Crystal, Space group, Case, Functional, Result
Co-Pt-Cu compound CoPt2Cu, No. 139, "(100) slab, 5.7 Å thick", r2SCAN, density of states within about 0.2 eV of the Fermi level 0.810 states/eV per atom; spin polarisation near the Fermi level -45.15 %; largest spin moment on one atom 2.331 μB
Au-Ag-In compound Au8AgIn2, No. 71, "(001) slab, 17.7 Å thick", WC, density of states within about 0.2 eV of the Fermi level 0.324 states/eV per atom